Relaxed structures from a DFT study of a Si vacancy near the interface of Si2N2O on Si(001)

They can include metastable forms and reference structures, such as a clean host or a free molecule. Learned potentials proposed many of the starting structures, and made any amorphous part.

A periodic cell (H8N50O25Si160, charge -2), relaxed in r2SCAN:
243
Lattice="11.5491 0 0 0 11.5491 0 -0.0578 0.2343 28.0609" pbc="T T T"
O 7.339 7.484 0.108
N 11.323 0.208 0.173
N 3.49 3.288 0.391
Si 6.528 11.463 0.694
Si 9.499 3.881 0.754
Si 1.379 0.297 0.91
Si 5.875 7.617 0.888
Si 1.358 7.737 0.931
Si 9.697 0.067 1.001
Si 5.087 3.643 0.983
Si 10.471 7.776 1.019
Si 2.062 3.975 1.179
Si 9.619 5.837 2.11
Si 5.951 9.629 2.131
Si 1.887 9.775 2.071
Si 5.794 1.741 2.181
Si 5.574 5.679 2.201
Si 9.525 2.017 2.285
Si 9.755 9.647 2.279
Si 1.913 5.944 2.387
Si 1.654 2.029 2.451
Si 3.881 9.729 3.422
Si 7.631 5.775 3.463
Si 3.768 1.834 3.563
Si 11.469 5.744 3.633
Si 7.782 9.59 3.601
Si 7.637 1.913 3.65
Si 3.816 5.894 3.715
Si 0.084 9.706 3.661
Si 11.352 1.966 3.802
Si 3.824 3.837 4.887
Si 7.669 3.89 4.91
Si 7.678 7.666 4.925
Si 3.845 7.865 4.945
Si 11.522 7.726 4.971
Si 3.75 11.511 5.005
Si 7.747 11.509 5.016
Si 11.472 3.898 5.068
Si 11.5 11.548 5.108
Si 1.925 3.818 6.288
Si 5.739 3.916 6.261
Si 9.572 7.724 6.334
Si 1.92 7.762 6.331
Si 5.762 7.792 6.308
Si 5.747 11.588 6.276
Si 9.534 3.862 6.354
Si 1.836 11.443 6.506
Si 9.631 11.422 6.518
Si 5.759 1.995 7.624
Si 1.93 5.77 7.595
Si 5.733 5.831 7.641
Si 1.889 1.939 7.695
Si 9.61 1.932 7.702
Si 9.588 5.788 7.667
Si 5.757 9.717 7.676
Si 9.735 9.47 7.948
Si 1.722 9.479 7.976
Si 3.84 2.015 9.001
Si 7.663 1.999 9.018
Si 3.814 5.826 9.007
Si 7.656 5.844 9.02
Si 0.006 5.963 8.95
Si 3.827 9.705 9.023
Si 7.66 9.714 9.039
Si 11.528 2.026 9.075
Si 0.011 8.278 9.656
Si 0.013 11.532 10.233
Si 3.839 7.767 10.338
Si 3.825 0.126 10.377
Si 7.688 0.116 10.41
Si 3.816 3.917 10.406
Si 7.668 3.915 10.399
Si -0.003 4.017 10.355
Si 7.646 7.783 10.357
Si 9.756 7.893 11.386
Si 1.785 7.91 11.456
Si 1.858 0.244 11.676
Si 9.696 0.182 11.663
Si 9.632 3.966 11.734
Si 5.729 7.735 11.708
Si 5.738 0.147 11.755
Si 5.738 3.903 11.777
Si 1.881 3.972 11.789
Si 9.634 6.009 12.906
Si 9.646 9.714 12.859
Si 1.906 9.798 12.87
Si 1.884 6.016 12.975
Si 5.703 9.699 12.973
Si 9.666 2.037 13.138
Si 5.755 5.84 13.103
Si 5.73 2.034 13.241
Si 1.902 2.056 13.231
Si 7.701 9.581 14.154
Si 0.011 9.866 14.22
Si 11.5 6.055 14.319
Si 3.756 9.732 14.294
Si 3.815 5.869 14.435
Si 7.733 5.853 14.382
Si 7.752 1.988 14.502
Si 3.79 2.038 14.687
Si -0.024 2.09 14.653
Si -0.013 8.046 15.624
Si 7.676 11.405 15.557
Si 3.775 7.846 15.688
Si 7.615 7.793 15.691
Si 7.84 3.961 15.847
Si 0.011 4.249 15.792
Si 3.794 11.479 15.875
Si 11.446 11.53 15.897
Si 3.808 4.065 16.043
Si 9.569 8.26 16.878
Si 5.853 10.727 16.851
Si 5.657 8.205 17.024
Si 1.853 7.901 17.052
Si 9.377 11.153 17.136
Si 5.911 3.734 17.185
Si 1.826 11.138 17.229
Si 9.751 4.467 17.274
Si 1.801 4.678 17.29
O 9.301 1.038 17.99
N 1.692 6.335 18.012
N 1.902 9.478 17.971
N 9.111 9.626 18.04
N 6.099 2.235 18.228
H 10.079 3.395 18.241
Si 9.776 6.616 18.428
O 5.328 7.303 18.415
O 1.493 3.538 18.466
N 1.929 0.687 18.592
N 6.318 4.732 18.612
Si 6.159 0.528 18.686
N 8.269 7.185 19.075
Si 1.728 2.238 19.393
Si 5.508 6.013 19.403
Si 8.854 1.486 19.467
Si 6.647 3.295 19.477
Si 8.309 8.88 19.455
N 11.026 7.07 19.627
N 4.862 11.245 19.586
Si 3.317 0.372 19.689
Si 1.121 6.578 19.659
Si 1.663 9.48 19.671
N 7.498 0.508 19.856
N 3.371 2.081 19.948
H 7.933 6.702 19.902
O 6.825 9.411 19.932
N 8.245 3.043 19.956
N 4.114 5.168 19.988
O 0.09 9.678 20.048
N 2.115 7.933 20.33
O 10.12 1.193 20.44
Si 4.122 3.441 20.643
N 2.529 10.655 20.598
Si 10.85 8.413 20.711
Si 5.512 10.039 20.729
O 5.714 3.142 20.82
N 1.341 5.339 20.774
O 6.27 6.501 20.823
N 0.807 2.516 20.924
N 9.233 8.811 20.93
Si 3.001 5.497 21.231
N 4.731 8.616 21.432
Si 7.493 0.358 21.572
Si 10.847 2.091 21.583
Si 8.428 3.283 21.671
O 10.04 3.516 21.788
Si 1.344 3.925 21.776
Si 3.078 8.148 21.799
N 3.062 3.901 21.865
N 6.026 11.158 21.976
H 7.686 4.453 22.118
Si 5.91 7.469 22.104
O -0.031 8.175 22.181
Si 2.419 10.795 22.272
N 8.71 10.995 22.327
N 8.034 1.788 22.481
N 3.059 6.6 22.513
Si 8.687 9.31 22.468
N 7.179 8.479 22.75
O 3.611 11.735 22.736
O 1.073 11.443 22.837
N 2.578 9.272 22.98
Si 5.136 0.334 23.218
N 10.749 1.439 23.207
Si 9.131 0.73 23.403
N 5.164 2.046 23.386
H 6.041 2.548 23.419
N 0.806 4.276 23.434
N 5.382 6.395 23.468
Si 11.091 8.066 23.742
H 6.824 8.779 23.659
Si 0.806 1.099 23.89
O 7.935 6.041 23.88
N 9.737 9.135 23.902
N 2.193 2.138 23.96
Si 3.772 5.984 23.989
N 10.517 6.495 23.953
Si 3.867 2.61 24.31
N 3.493 4.322 24.444
Si 11.31 5.097 24.432
Si 6.514 5.971 24.629
Si 2.181 9.357 24.639
Si 1.885 3.692 24.681
Si 9.198 5.931 24.84
N 0.875 8.202 24.839
N 5.41 11.356 24.813
H 1.746 10.685 24.948
N 8.521 11.57 24.899
N 9.868 4.345 25.03
H 5.218 10.409 25.11
O 6.523 4.484 25.276
Si 9.209 10.039 25.273
N 3.206 6.791 25.41
O 0.556 0.724 25.45
O 3.439 9.301 25.738
O 6.428 7.134 25.774
N 0.676 5.516 25.878
Si 1.508 6.975 25.882
N 4.118 2.064 25.974
Si 5.414 0.966 26.078
N 6.861 1.946 26.14
O 8.087 9.188 26.104
N 9.788 1.731 26.331
N 1.636 3.234 26.346
O 8.899 6.675 26.254
O 10.42 10.486 26.27
Si 8.252 0.97 26.38
Si 9.755 3.426 26.464
Si 10.976 0.474 26.553
Si 6.869 3.605 26.629
Si 7.694 7.711 26.617
Si 3.539 7.95 26.661
Si 2.934 2.41 27.163
Si 0.798 4.403 27.282
N 8.366 3.87 27.384
N 1.979 7.665 27.397
O 5.443 11.649 27.464
O 5.772 4.156 27.633
N 10.784 3.971 27.708
O 4.707 8.028 27.738
H 10.013 8.16 27.666
O 2.39 0.986 27.789
N 8.134 0.27 28.008

A periodic cell (H8N50O25Si160, charge -2), relaxed in r2SCAN:
243
Lattice="11.5491 0 0 0 11.5491 0 -0.0578 0.2343 28.0609" pbc="T T T"
O 7.345 7.497 0.104
N 11.33 0.257 0.176
N 3.505 3.365 0.36
Si 9.5 3.938 0.742
Si 6.54 11.528 0.708
Si 1.383 0.362 0.921
Si 5.102 3.732 0.947
Si 5.886 7.661 0.885
Si 1.364 7.794 0.921
Si 9.706 0.132 1.01
Si 10.475 7.838 1.015
Si 2.078 4.051 1.153
Si 9.627 5.9 2.109
Si 5.962 9.681 2.124
Si 1.897 9.837 2.063
Si 5.824 1.876 2.161
Si 5.582 5.745 2.219
Si 9.537 2.102 2.282
Si 9.762 9.71 2.28
Si 1.666 2.126 2.44
Si 1.917 6.01 2.385
Si 3.894 9.804 3.41
Si 3.791 1.999 3.544
Si 7.649 5.86 3.483
Si 7.647 2.065 3.644
Si 11.476 5.827 3.641
Si 7.79 9.664 3.602
Si 3.817 5.981 3.722
Si 0.095 9.787 3.654
Si 11.366 2.11 3.792
Si 3.817 0.104 4.912
Si 7.705 0.091 4.937
Si 11.513 0.129 5.042
Si 3.78 3.969 4.959
Si 7.717 4.017 4.98
Si 7.703 7.747 4.955
Si 11.536 7.813 4.976
Si 3.845 7.943 4.956
Si 11.475 4.018 5.118
Si 1.922 0.139 6.334
Si 5.756 0.086 6.273
Si 5.741 3.964 6.264
Si 1.919 7.848 6.349
Si 5.767 7.826 6.313
Si 9.579 0.112 6.368
Si 1.874 4.066 6.426
Si 9.611 7.804 6.373
Si 9.592 4.095 6.482
Si 5.758 2.031 7.628
Si 5.726 5.853 7.642
Si 1.901 2.081 7.681
Si 9.599 2.076 7.694
Si 5.76 9.741 7.682
Si 1.832 9.776 7.704
Si 9.633 9.752 7.726
Si 1.784 6.012 7.861
Si 9.716 6.007 7.927
Si 3.838 2.033 9.009
Si 7.662 2.017 9.026
Si 11.528 2.133 9.05
Si 3.821 5.831 9.009
Si 7.638 5.847 9.018
Si 3.808 9.709 9.016
Si 11.524 9.562 9.138
Si 7.675 9.713 9.051
Si 11.503 6.461 9.714
Si -0.017 0.108 10.281
Si 3.819 7.741 10.341
Si 3.828 0.114 10.363
Si 7.667 0.107 10.403
Si 3.802 3.912 10.425
Si 7.667 3.91 10.419
Si -0.018 4.086 10.439
Si 7.65 7.748 10.369
Si 1.748 7.545 11.418
Si 9.774 7.509 11.362
Si 5.719 7.708 11.7
Si 1.88 11.64 11.689
Si 9.647 11.586 11.688
Si 5.728 0.104 11.76
Si 1.877 3.846 11.833
Si 9.615 3.835 11.786
Si 5.731 3.865 11.785
Si 9.705 9.48 12.756
Si 1.843 9.563 12.77
Si 9.559 5.829 13.015
Si 5.705 9.645 12.973
Si 1.934 5.846 13.069
Si 5.746 5.795 13.11
Si 1.889 1.92 13.238
Si 9.654 1.902 13.159
Si 5.722 1.983 13.242
Si 7.737 9.453 14.098
Si 3.716 9.609 14.233
Si 0.006 9.746 14.19
Si 11.492 5.947 14.34
Si 7.687 5.732 14.449
Si 7.739 1.879 14.512
Si 3.841 5.761 14.489
Si 3.783 1.936 14.684
Si 11.518 1.989 14.667
Si 7.695 11.278 15.525
Si -0.02 7.952 15.628
Si 7.609 7.708 15.694
Si 3.773 7.764 15.688
Si 0.003 4.155 15.817
Si 3.781 11.366 15.833
Si 7.825 3.842 15.883
Si 11.445 11.424 15.876
Si 3.803 3.96 16.063
Si 5.855 10.641 16.824
Si 9.562 8.181 16.882
Si 5.654 8.141 17.018
Si 1.852 7.837 17.052
Si 9.379 11.071 17.129
Si 5.894 3.639 17.194
Si 1.83 11.069 17.215
Si 9.745 4.382 17.302
Si 1.796 4.613 17.3
O 9.296 0.961 17.975
N 1.688 6.275 18.017
N 1.907 9.417 17.965
N 9.109 9.552 18.041
N 6.082 2.158 18.24
H 10.088 3.321 18.276
Si 9.773 6.551 18.447
O 5.328 7.242 18.409
O 1.488 3.488 18.487
N 1.943 0.638 18.567
N 6.298 4.66 18.608
Si 6.164 0.456 18.671
N 8.269 7.124 19.097
Si 1.728 2.18 19.396
Si 5.504 5.954 19.401
Si 8.853 1.425 19.452
Si 6.634 3.228 19.478
Si 8.306 8.823 19.462
N 11.025 7.03 19.637
N 4.864 11.184 19.566
Si 3.324 0.322 19.673
Si 1.118 6.534 19.663
Si 1.664 9.436 19.664
N 7.501 0.445 19.848
N 8.237 2.983 19.94
H 7.933 6.646 19.927
O 6.822 9.36 19.933
N 3.37 2.027 19.953
N 4.109 5.118 19.993
O 0.089 9.643 20.026
N 2.111 7.893 20.33
O 10.123 1.147 20.426
Si 4.114 3.392 20.648
N 2.528 10.618 20.589
Si 10.851 8.387 20.709
Si 5.512 9.997 20.727
O 5.707 3.091 20.826
N 1.338 5.299 20.779
O 6.261 6.456 20.821
N 0.808 2.468 20.926
N 9.234 8.781 20.935
Si 2.999 5.455 21.238
N 4.728 8.579 21.425
Si 7.487 0.325 21.567
Si 10.844 2.048 21.571
Si 8.429 3.249 21.649
O 10.041 3.478 21.761
Si 1.337 3.884 21.775
Si 3.074 8.116 21.795
N 3.055 3.857 21.867
N 6.015 11.131 21.972
H 7.695 4.429 22.087
Si 5.908 7.439 22.093
O -0.024 8.187 22.183
Si 2.42 10.771 22.262
N 8.701 10.971 22.334
N 8.029 1.762 22.467
N 3.055 6.569 22.512
Si 8.686 9.287 22.473
N 7.173 8.46 22.738
O 3.608 11.713 22.734
O 1.073 11.423 22.826
N 2.585 9.25 22.972
Si 5.132 0.319 23.217
N 10.744 1.413 23.2
Si 9.124 0.715 23.4
N 5.159 2.033 23.378
H 6.037 2.533 23.408
N 0.797 4.254 23.431
N 5.38 6.386 23.465
H 6.804 8.769 23.639
Si 11.098 8.077 23.744
Si 0.805 1.079 23.883
O 7.945 6.055 23.869
N 10.527 6.502 23.938
N 9.734 9.133 23.914
N 2.192 2.12 23.961
Si 3.772 5.974 23.993
Si 3.866 2.605 24.302
N 3.486 4.314 24.436
Si 11.315 5.104 24.422
Si 6.524 5.975 24.617
Si 2.198 9.36 24.631
Si 1.88 3.676 24.672
Si 9.208 5.947 24.83
N 0.879 8.222 24.842
N 5.412 11.367 24.822
H 1.788 10.7 24.928
N 8.518 11.581 24.906
N 9.871 4.359 25.023
H 5.24 10.419 25.13
O 6.539 4.481 25.241
Si 9.206 10.049 25.281
O 0.556 0.712 25.446
N 3.21 6.792 25.411
O 3.458 9.303 25.726
O 6.436 7.13 25.77
N 0.673 5.54 25.867
Si 1.512 6.993 25.88
N 4.122 2.085 25.973
Si 5.419 0.989 26.081
N 6.864 1.972 26.141
O 8.075 9.203 26.104
O 8.913 6.698 26.242
N 9.795 1.754 26.322
N 1.628 3.249 26.341
O 10.408 10.505 26.288
Si 8.258 0.998 26.379
Si 9.76 3.448 26.461
Si 10.977 0.493 26.556
Si 6.874 3.637 26.617
Si 7.697 7.72 26.612
Si 3.55 7.957 26.656
Si 2.944 2.456 27.16
Si 0.799 4.435 27.268
N 8.37 3.899 27.376
N 1.987 7.689 27.393
O 5.452 11.694 27.48
O 5.783 4.253 27.595
N 10.787 4.006 27.702
O 4.717 8.048 27.733
H 10.006 8.214 27.664
O 2.407 1.04 27.809
N 8.143 0.323 28.019

A periodic cell (H8N50O25Si160, charge -1, net moment 1 μB), relaxed in r2SCAN:
243
Lattice="11.5491 0 0 0 11.5491 0 -0.0578 0.2343 28.0609" pbc="T T T"
O 7.345 7.493 0.104
N 11.325 0.249 0.175
N 3.5 3.355 0.363
Si 9.497 3.931 0.734
Si 6.537 11.518 0.7
Si 1.378 0.354 0.913
Si 5.096 3.723 0.945
Si 5.885 7.653 0.879
Si 1.361 7.786 0.914
Si 9.702 0.123 1.002
Si 10.472 7.83 1.009
Si 2.072 4.043 1.148
Si 9.622 5.892 2.102
Si 5.958 9.67 2.121
Si 1.893 9.828 2.056
Si 5.814 1.86 2.16
Si 5.578 5.738 2.214
Si 9.532 2.091 2.275
Si 9.757 9.7 2.273
Si 1.66 2.116 2.433
Si 1.913 6.002 2.379
Si 3.887 9.79 3.405
Si 3.781 1.984 3.539
Si 7.645 5.847 3.474
Si 7.642 2.048 3.636
Si 11.47 5.812 3.631
Si 7.787 9.649 3.597
Si 0.09 9.774 3.644
Si 3.812 5.969 3.715
Si 11.36 2.092 3.784
Si 3.817 0.089 4.906
Si 7.698 0.074 4.931
Si 3.777 3.956 4.948
Si 7.691 7.733 4.948
Si 11.509 0.11 5.036
Si 7.701 4 4.964
Si 11.528 7.799 4.963
Si 3.841 7.928 4.952
Si 11.468 4 5.106
Si 1.918 0.132 6.326
Si 5.751 0.082 6.271
Si 5.733 3.956 6.257
Si 1.907 7.814 6.339
Si 5.76 7.816 6.312
Si 9.577 0.101 6.363
Si 1.869 4.042 6.407
Si 9.605 7.769 6.359
Si 9.576 4.061 6.452
Si 5.753 2.028 7.622
Si 5.711 5.845 7.636
Si 1.908 2.069 7.678
Si 9.584 2.06 7.691
Si 1.894 9.747 7.684
Si 5.755 9.737 7.673
Si 9.565 9.717 7.708
Si 1.782 5.978 7.85
Si 9.68 5.959 7.896
Si 3.841 2.035 9.01
Si 7.651 2.015 9.026
Si 11.525 2.149 9.025
Si 3.813 5.83 9.017
Si 7.617 5.839 9.018
Si 3.832 9.708 9.039
Si 11.52 9.826 9.004
Si 7.644 9.71 9.071
Si 11.474 6.315 9.611
Si 3.833 0.124 10.368
Si 7.659 0.114 10.407
Si -0.017 0.196 10.357
Si 3.804 3.913 10.428
Si 7.656 3.907 10.42
Si 3.831 7.739 10.352
Si 7.634 7.739 10.371
Si 11.526 4.047 10.467
Si 9.763 7.521 11.329
Si 1.767 7.581 11.421
Si 1.905 0.109 11.719
Si 5.72 7.708 11.712
Si 9.623 11.598 11.713
Si 5.727 0.11 11.772
Si 9.597 3.838 11.793
Si 1.889 3.861 11.843
Si 5.728 3.867 11.793
Si 9.707 9.482 12.757
Si 1.859 9.578 12.79
Si 9.573 5.845 13.001
Si 5.707 9.65 12.979
Si 5.748 5.797 13.116
Si 1.931 5.87 13.064
Si 9.65 1.915 13.179
Si 1.893 1.94 13.258
Si 5.721 1.99 13.252
Si 7.739 9.461 14.102
Si 3.726 9.625 14.249
Si 0.009 9.753 14.192
Si 11.496 5.961 14.34
Si 7.695 5.747 14.442
Si 7.734 1.891 14.526
Si 3.841 5.774 14.49
Si 3.788 1.949 14.7
Si -0.031 1.999 14.679
Si 7.698 11.286 15.529
Si -0.018 7.961 15.631
Si 7.613 7.716 15.697
Si 3.775 7.774 15.692
Si 0.003 4.167 15.819
Si 3.786 11.377 15.846
Si 7.83 3.858 15.883
Si 11.446 11.429 15.88
Si 3.805 3.975 16.068
Si 5.859 10.647 16.83
Si 9.565 8.187 16.885
Si 5.657 8.146 17.022
Si 1.854 7.843 17.056
Si 9.381 11.077 17.134
Si 5.898 3.651 17.197
Si 1.831 11.073 17.221
Si 9.747 4.391 17.304
Si 1.797 4.621 17.305
O 9.298 0.968 17.975
N 1.688 6.282 18.016
N 1.907 9.422 17.965
N 9.111 9.558 18.038
N 6.087 2.167 18.235
H 10.093 3.321 18.267
O 5.33 7.245 18.407
O 1.487 3.49 18.481
Si 9.775 6.557 18.45
N 1.94 0.642 18.568
N 6.303 4.668 18.608
Si 6.166 0.465 18.675
N 8.268 7.13 19.09
Si 1.727 2.185 19.397
Si 5.505 5.959 19.404
Si 8.856 1.431 19.454
Si 6.639 3.235 19.479
Si 8.306 8.828 19.463
N 11.025 7.033 19.637
N 4.865 11.189 19.562
Si 3.324 0.326 19.674
Si 1.119 6.539 19.667
Si 1.663 9.44 19.667
N 7.502 0.452 19.847
N 3.371 2.032 19.948
N 8.242 2.99 19.939
H 7.928 6.651 19.918
O 6.821 9.365 19.926
N 4.11 5.122 19.99
O 0.087 9.646 20.024
N 2.111 7.896 20.329
O 10.125 1.149 20.425
Si 4.116 3.394 20.647
N 2.529 10.621 20.588
Si 10.851 8.391 20.711
Si 5.512 9.999 20.725
O 5.709 3.093 20.823
N 1.34 5.3 20.776
O 6.265 6.46 20.82
N 0.81 2.47 20.925
N 9.233 8.783 20.934
Si 3.001 5.457 21.237
N 4.728 8.58 21.421
Si 7.488 0.327 21.567
Si 10.845 2.05 21.572
Si 8.432 3.253 21.65
O 10.044 3.48 21.762
Si 1.339 3.886 21.774
Si 3.076 8.118 21.796
N 3.057 3.859 21.866
N 6.015 11.133 21.969
H 7.696 4.432 22.088
Si 5.909 7.441 22.094
O -0.024 8.189 22.182
Si 2.421 10.773 22.263
N 8.701 10.972 22.332
N 8.03 1.764 22.466
N 3.054 6.57 22.511
Si 8.684 9.288 22.472
N 7.171 8.464 22.737
O 3.608 11.718 22.73
O 1.073 11.421 22.826
N 2.587 9.251 22.972
Si 5.132 0.319 23.214
N 10.745 1.413 23.2
Si 9.126 0.715 23.398
N 5.162 2.032 23.379
H 6.039 2.534 23.406
N 0.798 4.255 23.429
N 5.379 6.386 23.464
H 6.796 8.785 23.631
Si 11.097 8.077 23.743
Si 0.806 1.077 23.882
O 7.942 6.055 23.87
N 10.526 6.501 23.937
N 9.732 9.132 23.913
N 2.192 2.119 23.96
Si 3.771 5.973 23.991
Si 3.868 2.604 24.299
N 3.487 4.313 24.436
Si 11.314 5.102 24.419
Si 6.521 5.973 24.617
Si 2.198 9.36 24.63
Si 1.881 3.674 24.668
Si 9.206 5.947 24.829
N 0.879 8.222 24.841
N 5.41 11.363 24.819
H 1.79 10.7 24.93
N 8.518 11.578 24.904
N 9.87 4.357 25.021
H 5.233 10.415 25.125
O 6.535 4.478 25.242
Si 9.203 10.045 25.279
O 0.556 0.71 25.446
N 3.208 6.788 25.41
O 3.457 9.3 25.728
O 6.431 7.126 25.773
N 0.668 5.539 25.868
Si 1.509 6.991 25.876
N 4.121 2.081 25.971
Si 5.416 0.983 26.076
N 6.86 1.966 26.143
O 8.073 9.201 26.106
O 8.912 6.695 26.243
N 9.791 1.75 26.325
N 1.627 3.247 26.339
O 10.405 10.5 26.289
Si 8.255 0.993 26.374
Si 9.758 3.444 26.456
Si 10.974 0.487 26.55
Si 6.871 3.632 26.614
Si 7.695 7.717 26.609
Si 3.548 7.953 26.652
Si 2.941 2.449 27.155
Si 0.795 4.432 27.261
N 8.368 3.895 27.374
N 1.985 7.684 27.392
O 5.447 11.686 27.478
O 5.783 4.243 27.6
N 10.785 4 27.701
O 4.711 8.042 27.737
H 10.003 8.209 27.66
O 2.404 1.034 27.807
N 8.139 0.314 28.018

A periodic cell (H8N50O25Si160, charge -1, net moment 1 μB), relaxed in r2SCAN:
243
Lattice="11.5491 0 0 0 11.5491 0 -0.0578 0.2343 28.0609" pbc="T T T"
O 7.339 7.479 0.11
N 11.317 0.224 0.176
N 3.485 3.326 0.374
Si 9.489 3.902 0.737
Si 6.524 11.482 0.695
Si 1.37 0.326 0.911
Si 5.875 7.625 0.882
Si 1.351 7.759 0.918
Si 9.691 0.089 0.999
Si 5.078 3.68 0.968
Si 10.463 7.798 1.011
Si 2.056 4.013 1.157
Si 9.607 5.861 2.104
Si 5.941 9.635 2.126
Si 1.879 9.797 2.062
Si 5.779 1.79 2.164
Si 5.561 5.708 2.218
Si 9.512 2.05 2.273
Si 9.744 9.666 2.273
Si 1.645 2.078 2.434
Si 1.899 5.973 2.382
Si 3.868 9.74 3.417
Si 7.627 5.809 3.475
Si 3.753 1.893 3.552
Si 7.613 1.984 3.624
Si 11.456 5.773 3.631
Si 7.772 9.607 3.595
Si 0.074 9.734 3.647
Si 3.793 5.923 3.724
Si 11.343 2.032 3.779
Si 3.798 3.879 4.915
Si 7.675 3.938 4.935
Si 7.67 11.569 4.938
Si 7.67 7.695 4.95
Si 11.505 7.758 4.965
Si 3.813 7.885 4.971
Si 3.748 11.552 4.956
Si 11.484 0.058 5.051
Si 11.463 3.943 5.083
Si 5.712 0.057 6.268
Si 1.896 3.891 6.336
Si 5.732 3.934 6.263
Si 5.739 7.797 6.319
Si 9.549 3.974 6.396
Si 9.584 7.745 6.359
Si 1.871 7.757 6.359
Si 1.839 11.522 6.42
Si 9.55 11.592 6.367
Si 5.743 2.006 7.621
Si 1.901 1.962 7.678
Si 9.571 2.003 7.682
Si 1.876 5.816 7.722
Si 5.741 5.834 7.651
Si 5.668 9.727 7.67
Si 9.52 9.684 7.737
Si 9.666 5.866 7.8
Si 1.703 9.577 7.866
Si 3.834 2.004 9.009
Si 7.644 2.024 9.022
Si 11.517 1.984 9.012
Si 3.833 5.804 9.022
Si 7.664 5.861 9.03
Si 7.565 9.749 9.038
Si 3.753 9.678 9.055
Si 0.039 5.935 9.243
Si 11.265 9.516 9.337
Si 7.713 7.81 10.339
Si 3.807 0.107 10.379
Si 7.638 0.138 10.413
Si 0.021 3.883 10.4
Si 3.826 3.89 10.425
Si 7.678 3.926 10.412
Si 3.844 7.722 10.357
Si 11.482 11.631 10.385
Si 9.926 7.954 11.207
Si 1.831 7.65 11.54
Si 1.883 0.122 11.73
Si 9.644 3.942 11.747
Si 5.775 7.727 11.694
Si 5.71 0.131 11.775
Si 9.586 0.177 11.753
Si 1.909 3.868 11.829
Si 5.752 3.884 11.788
Si 9.725 6.037 12.826
Si 9.674 9.656 12.841
Si 1.898 9.635 12.862
Si 5.71 9.67 12.975
Si 5.8 5.827 13.099
Si 1.981 5.877 13.075
Si 9.652 2.048 13.189
Si 1.899 1.965 13.261
Si 5.727 2.015 13.254
Si 7.717 9.531 14.142
Si 0.021 9.822 14.225
Si 7.805 5.841 14.332
Si -0.012 6.016 14.319
Si 3.76 9.667 14.29
Si 7.74 1.959 14.533
Si 3.897 5.793 14.492
Si 3.799 1.976 14.705
Si -0.023 2.051 14.683
Si 0 8.004 15.631
Si 7.703 11.358 15.552
Si 3.794 7.794 15.699
Si 7.639 7.751 15.684
Si 7.856 3.956 15.839
Si 0.011 4.219 15.804
Si 3.813 11.418 15.876
Si 11.46 11.486 15.904
Si 3.828 4.002 16.073
Si 5.879 10.68 16.85
Si 9.582 8.223 16.884
Si 5.679 8.163 17.023
Si 1.868 7.87 17.059
Si 9.394 11.117 17.144
Si 5.928 3.698 17.191
Si 1.844 11.105 17.232
Si 9.756 4.438 17.287
Si 1.809 4.652 17.299
O 9.313 1.002 17.99
N 1.7 6.309 18.016
N 1.917 9.448 17.969
N 9.121 9.591 18.039
N 6.127 2.201 18.221
H 10.078 3.355 18.241
Si 9.785 6.588 18.443
O 5.348 7.269 18.412
O 1.494 3.511 18.468
N 1.943 0.663 18.583
N 6.327 4.699 18.613
Si 6.179 0.497 18.684
N 8.277 7.158 19.082
Si 1.735 2.211 19.395
Si 5.521 5.983 19.408
Si 8.867 1.457 19.468
Si 6.66 3.262 19.478
Si 8.316 8.854 19.461
N 11.034 7.051 19.634
N 4.875 11.22 19.573
Si 3.331 0.35 19.685
Si 1.129 6.559 19.666
Si 1.672 9.459 19.671
N 7.511 0.48 19.856
N 3.381 2.059 19.943
H 7.938 6.677 19.909
O 6.831 9.388 19.929
N 8.259 3.016 19.953
N 4.125 5.143 19.991
O 0.097 9.661 20.034
N 2.12 7.914 20.331
O 10.134 1.167 20.439
Si 4.13 3.416 20.645
N 2.538 10.637 20.593
Si 10.858 8.403 20.713
Si 5.52 10.018 20.728
O 5.722 3.109 20.816
N 1.351 5.316 20.772
O 6.28 6.479 20.825
N 0.817 2.491 20.925
N 9.24 8.796 20.933
Si 3.011 5.475 21.234
N 4.737 8.595 21.426
Si 7.497 0.342 21.574
Si 10.856 2.067 21.583
Si 8.441 3.267 21.667
O 10.053 3.495 21.782
Si 1.35 3.904 21.775
Si 3.084 8.132 21.799
N 3.069 3.878 21.865
N 6.027 11.144 21.974
H 7.701 4.442 22.107
Si 5.916 7.453 22.102
O -0.022 8.183 22.184
Si 2.427 10.783 22.268
N 8.712 10.982 22.332
N 8.04 1.775 22.478
N 3.06 6.584 22.512
Si 8.69 9.297 22.472
N 7.181 8.467 22.747
O 3.615 11.733 22.721
O 1.078 11.427 22.834
N 2.594 9.262 22.978
Si 5.137 0.326 23.215
N 10.754 1.422 23.209
Si 9.134 0.719 23.404
N 5.168 2.039 23.386
H 6.047 2.538 23.422
N 0.807 4.265 23.43
N 5.381 6.389 23.469
H 6.818 8.777 23.65
Si 11.095 8.07 23.743
Si 0.81 1.081 23.89
O 7.936 6.038 23.88
N 10.521 6.496 23.942
N 9.736 9.13 23.91
N 2.196 2.124 23.962
Si 3.772 5.976 23.991
Si 3.871 2.605 24.306
N 3.491 4.315 24.441
Si 11.312 5.097 24.422
Si 6.515 5.965 24.627
Si 2.193 9.357 24.635
Si 1.885 3.678 24.671
Si 9.203 5.936 24.835
N 0.878 8.213 24.84
N 5.402 11.355 24.815
H 1.777 10.693 24.942
N 8.517 11.568 24.903
N 9.87 4.346 25.023
H 5.218 10.407 25.115
O 6.517 4.474 25.263
Si 9.204 10.036 25.278
N 3.204 6.785 25.412
O 0.556 0.712 25.453
O 3.45 9.296 25.736
O 6.428 7.121 25.779
N 0.663 5.531 25.875
Si 1.505 6.982 25.878
N 4.117 2.07 25.977
Si 5.408 0.968 26.078
N 6.854 1.949 26.147
O 8.077 9.188 26.108
N 9.784 1.735 26.33
N 1.625 3.241 26.339
O 8.906 6.681 26.25
O 10.409 10.488 26.283
Si 8.248 0.975 26.376
Si 9.754 3.43 26.456
Si 10.971 0.476 26.551
Si 6.863 3.613 26.623
Si 7.693 7.707 26.616
Si 3.541 7.946 26.657
Si 2.93 2.43 27.157
Si 0.789 4.419 27.266
N 8.363 3.879 27.374
N 1.978 7.672 27.396
O 5.438 11.655 27.47
O 5.781 4.194 27.632
N 10.779 3.98 27.705
O 4.705 8.024 27.739
H 9.996 8.181 27.662
O 2.39 1.011 27.799
N 8.128 0.283 28.014
